1. TiNbCu₄ (Amm2, orthorhombic), (001)-plane biaxial strain: -1%: r2SCAN meta-GGA N(E) within ~0.2 eV of E_F 0.530 states/eV per atom, energy relative to the unstrained structure 1.947 meV per atom, mean biaxial stress (tension positive) -2.121 GPa
2. LiBeSb (P6₃/mmc, hexagonal): PET-MAD-S 1.6 (machine-learned potential) elastic stiffness constant C44 10.40 GPa, polycrystalline Poisson's ratio ν (Hill average) 0.241, aggregate compressional wave velocity V_P 4.410 km/s, isotropic aggregate V_S 2.576 km/s, elastic-constant Debye temperature T_D 314.9 K
3. ordered LiTa₀.₅Nb₀.₅O₃ (Pmm2, orthorhombic): GGA-PBE (remark: doubtful: it includes the strain energy of another functional's geometry) formation energy -2.57 eV/atom
4. GaBSb₂ (P4̄m2, tetragonal): r2SCAN meta-GGA density 5.798 g/cc, average nearest-neighbour interatomic distance 2.420 Å, a-axis lattice constant 3.997 Å, c 5.809 Å, average distance from the Sb site to its 4 nearest neighbors 2.475 Å